DFT results

SrNi₂Si₂N (space group I4/mmm), (100) face, 9.5 Å film by PET-OMat-S (machine-learned potential) → surface formation energy 1.28 J/m^2